{"formula": "OH-terminated α-cristobalite SiO2(101) with 4.9 single Si-OH groups per nm²", "case": "loss peak (mostly the umbrella of CH3 bonded to Si) in the infrared difference spectrum (after less before, reacting groups only, field normal to the surface, 20 cm-1 line width) of the step O-SiMe3* + MoO2Cl2 → O-MoO2Cl* + SiMe3Cl (earlier: SiMe3(NMe2) binds at O-H and loses NMe2 as HNMe2), 1.6 nm² cell", "xc": "r2SCAN+rVV10", "remark": "such values missed their lab check in r2SCAN+rVV10; the product may have lower forms", "wave number (harmonic) [1/cm]": 1275}